Formula	Symmetry	System	Method	Remark	Formation energy from the elements [eV/atom]
Bi2Ba5OTe	P4/mmm, No. 123	-	PBEsol	-	-1.5
Sn2In3Co4Sb	P3m1, No. 156	-	r2SCAN	-	0.2
AuCs4I2Cl	P-1, No. 2	-	PET-MAD-S 1.6 (machine-learned potential)	-	-1.6
NbLiS2	P-6m2, No. 187	-	MS2	-	-1.4
SbMnSe5	P2_1/m, No. 11	-	HSE06	doubtful: it includes the strain energy of another functional's geometry	-0.2
Ni3In3Co4	P3m1, No. 156	-	HSE06	doubtful: it relaxed to a cell whose proportions differ from the given one's by over 8%	0.2
TaZrK2O6	Fm-3m, No. 225	-	MACE-MPA-0 (machine-learned potential)	-	-2.7
InPtTi	P-62m, No. 189	-	PBEsol	-	-0.6
FeWV6	P4/mmm, No. 123	-	SevenNet-l3i5 (machine-learned potential)	-	-0.1
SnPbAg2O4	P-6m2, No. 187	-	rSCAN	doubtful: it includes the strain energy of another functional's geometry	-0.7
Co3ZrHf2	P4/mmm, No. 123	-	HSE06	doubtful: it includes the strain energy of another functional's geometry	-0.5
La6P2SbAs3	Cm, No. 8	-	HSE06	doubtful: it includes the strain energy of another functional's geometry	-1.7
GaNi3Co4	I4/mmm, No. 139	-	LDA	doubtful: it includes the strain energy of another functional's geometry	-0.1
Ti2RuNi2Si5	I4mm	I4mm order with 69% unlike pairs	HSE06	doubtful: it includes the strain energy of another functional's geometry	-0.5
FeAgClBr3	P1, No. 1	-	MACE-MPA-0 (machine-learned potential)	-	-0.7
ZrSn2Ge3Se12	P1, No. 1	-	LDA	doubtful: it includes the strain energy of another functional's geometry	-0.3
MgLaAu2Zn2	C2/m	-	LDA	-	-0.6
ScHOSe	Cmc2_1, No. 36	-	MACE-MPA-0+D3(BJ) (machine-learned potential)	-	-1.9
BiAu2Sr2	Cmmm, No. 65	-	vdW-DF2	doubtful: it includes the strain energy of another functional's geometry	-0.9
AgNa2Fr3SbP	R3m, No. 160	-	PBEsol	-	-0.2
PuCl3	-	nanosheet	r2SCAN	-	-2.4
PtLi2Sr	Cmcm, No. 63	-	SOGGA	-	-0.3
Ni2Co3	R-3m, No. 166	-	HSE06	-	-0.1
HfW4Si3C8	P3m1	-	r2SCAN	-	0.2